We ran BEEF-vdW on selenium at the sulfur position (SeS) (site 2 of 3) in NbW$_2$S$_3$Te$_3$ (Cm) (1 in 9) and found that its near-Fermi-level density of states (DOS, window half-width ≈ 0.4 eV) is 0.358 states/eV per atom.

When a neutral vacancy on the arsenic sublattice (VAs) (next to 1 As, 2 Au and 1 Ni) in NiAu$_3$As$_8$ (R$\bar{3}$) (24-atom cell) is calculated with r²SCAN+SOC, the near-Fermi-level density of states (DOS, window half-width ≈ 0.4 eV) is 0.410 states/eV per atom.

We ran r2SCAN on Cr2C (R-3m) and found that its near-Fermi-level density of states (DOS, window half-width ≈ 0.4 eV) is 0.839 states/eV per atom.

When La$_2$Ti$_{13}$Se$_{12}$ (C2/m) (far pair) is calculated with optB88-vdW, the near-Fermi-level density of states (DOS, window half-width ≈ 0.4 eV) is 0.780 states/eV per atom.

We ran vdW-DF3-opt2 on Au$_7$In$_6$Sn$_2$ (R3) and found that its near-Fermi-level density of states (DOS, window half-width ≈ 0.4 eV) is 0.397 states/eV per atom.

When NiAg2CuIr3 (Cm) is calculated with BLYP, the near-Fermi-level density of states (DOS, window half-width ≈ 0.4 eV) is 1.070 states/eV per atom.

When mercury at the aluminum position (HgAl) (6-fold site) in Ba$_3$Mg$_2$Al$_7$ (R$\bar{3}$m) (1 in 28) is calculated with r²SCAN+SOC, the near-Fermi-level density of states (DOS, window half-width ≈ 0.4 eV) is 0.432 states/eV per atom.

We ran r2SCAN on a neutral tellurium-on-arsenic antisite (TeAs) (site 2 of 2) in La$_6$BiAs$_3$Te$_2$ (P$\bar{1}$) (36-atom cell) and found that its near-Fermi-level density of states (DOS, window half-width ≈ 0.4 eV) is 0.398 states/eV per atom.

We ran MS-PBEl on silver at the gold position (AgAu) (8-fold site) in Sr$_3$Au$_3$Al$_2$ (P2$_1$/m) (1 in 12) and found that its near-Fermi-level density of states (DOS, window half-width ≈ 0.4 eV) is 0.575 states/eV per atom.

We ran r2SCAN on neutral interstitial boron (B$_{\mathrm{i}}$) in YSc$_2$GaN (P4/mmm) (30-atom cell) and found that its near-Fermi-level density of states (DOS, window half-width ≈ 0.4 eV) is 0.406 states/eV per atom.

When a neutral Sn vacancy (4-fold site) in Sr2Pd4Sn3As (P-4m2) (30-atom cell) is calculated with HSE06, the near-Fermi-level density of states (DOS, window half-width ≈ 0.4 eV) is 0.384 states/eV per atom.

When a neutral copper-on-manganese antisite (CuMn) in MnCu$_4$In (P6$_3$mc) (36-atom cell) is calculated with r2SCAN, the near-Fermi-level density of states (DOS, window half-width ≈ 0.4 eV) is 0.320 states/eV per atom, the spin polarisation in the vicinity of the Fermi level is 4.00 %, the total spin moment per cell is 20.73 Bohr magnetons and the highest spin moment of any atom is 4.272 Bohr magnetons.

When Zr$_2$CoNiSi$_2$ (Pmc2$_1$) is calculated with r2SCAN, the near-Fermi-level density of states (DOS, window half-width ≈ 0.4 eV) is 0.617 states/eV per atom and the alloy formation enthalpy from the Pnma parent compounds ZrCoSi and ZrNiSi is 9.895 meV atom⁻¹.

When Sr$_2$CuO$_2$ClBr (I4mm) is calculated with SCAN+rVV10, the near-Fermi-level density of states (DOS, window half-width ≈ 0.4 eV) is 0.126 states/eV per atom.

When bromine at the iodine position (BrI) in AgCu$_2$I$_4$ (I$\bar{4}$) (1 in 20) is calculated with GFN1-xTB (tight binding), the near-Fermi-level density of states (DOS, window half-width ≈ 0.4 eV) is 1.496 states/eV per atom.

When Y$_3$CuO (Cmcm) is calculated with HSEsol, the near-Fermi-level density of states (DOS, window half-width ≈ 0.4 eV) is 0.615 states/eV per atom.

When Zr$_4$CuNi (I422) is calculated with r2SCAN, the near-Fermi-level density of states (DOS, window half-width ≈ 0.4 eV) is 1.100 states/eV per atom.

When Y$_8$Cu$_3$Au$_3$Zn$_2$ (I4/mmm) is calculated with rev-vdW-DF2, the near-Fermi-level density of states (DOS, window half-width ≈ 0.4 eV) is 0.734 states/eV per atom.

We ran HISS on NbW$_4$AlN$_6$ (P3m1) and found that its near-Fermi-level density of states (DOS, window half-width ≈ 0.4 eV) is 0.502 states/eV per atom.

When Pb substituting for Ga (12-fold site) in Sc3PdGa5 (P-62m) (10% Pb) is calculated with PBEsol, the near-Fermi-level density of states (DOS, window half-width ≈ 0.4 eV) is 0.357 states/eV per atom.

When gold at the silver position (AuAg) in CuAl2-type AgIn$_2$ (1 in 8) is calculated with r²SCAN+D3(BJ), the near-Fermi-level density of states (DOS, window half-width ≈ 0.4 eV) is 0.356 states/eV per atom.

We ran r²SCAN+SOC on a neutral Zr vacancy in Y5Zr3N8 (R-3m) (32-atom cell) and found that its near-Fermi-level density of states (DOS, window half-width ≈ 0.4 eV) is 0.121 states/eV per atom.

We ran AM05 on a neutral vacancy on the tungsten sublattice (VW) (site 2 of 2) in WTi$_2$SiC$_4$ (Pm) (32-atom cell) and found that its near-Fermi-level density of states (DOS, window half-width ≈ 0.4 eV) is 0.281 states/eV per atom.

We ran MS0 on Ru$_3$PtPd$_2$Si$_3$ (Pm) and found that its near-Fermi-level density of states (DOS, window half-width ≈ 0.4 eV) is 0.617 states/eV per atom.